{"formula": "PdTiZr", "sg": "I4mm", "case": "substitutional hafnium impurity at the titanium site, 1 in 9", "xc": "WC", "electronic DOS in a window of about ±0.4 eV centered on the Fermi energy [states/eV per atom]": 0.814}
{"formula": "TiNi2Al", "sg": "P63/mmc", "case": "neutral Ti-on-Ni antisite, 32-atom cell", "xc": "LDA", "electronic DOS in a window of about ±0.4 eV centered on the Fermi energy [states/eV per atom]": 0.735}
{"formula": "Ca₂InNi₄Si₃", "sg": "P4̄m2", "xc": "HSE06", "electronic DOS in a window of about ±0.4 eV centered on the Fermi energy [states/eV per atom]": 0.424}
{"formula": "Au₄Ca₂MgSr", "sg": "R3̄m", "xc": "AM05", "electronic DOS in a window of about ±0.4 eV centered on the Fermi energy [states/eV per atom]": 0.518}
{"formula": "Mg₂Pd₃Sn₂", "sg": "R3m", "case": "neutral tin vacancy defect (11-fold site), 28-atom cell", "xc": "LAK", "electronic DOS in a window of about ±0.4 eV centered on the Fermi energy [states/eV per atom]": 0.306}
{"formula": "Al₂Ni₃PdZr₂", "sg": "P3m1", "xc": "r2SCAN+SOC", "electronic DOS in a window of about ±0.4 eV centered on the Fermi energy [states/eV per atom]": 0.576}
{"formula": "Ta2RuCo5", "sg": "Cmmm", "case": "Ag substituting for Ru, 1 in 4", "xc": "AM05", "electronic DOS in a window of about ±0.4 eV centered on the Fermi energy [states/eV per atom]": 1.128}
{"formula": "As₃La₂NiRh₄", "sg": "C222", "case": "substitutional germanium impurity at the arsenic site (4-fold site), 1 in 9", "xc": "AM05", "electronic DOS in a window of about ±0.4 eV centered on the Fermi energy [states/eV per atom]": 0.852, "spin polarization ratio near the Fermi energy [%]": -4.06, "net spin magnetisation per cell [Bohr magnetons]": 0.880, "maximum atom-resolved spin moment [Bohr magnetons]": 0.204}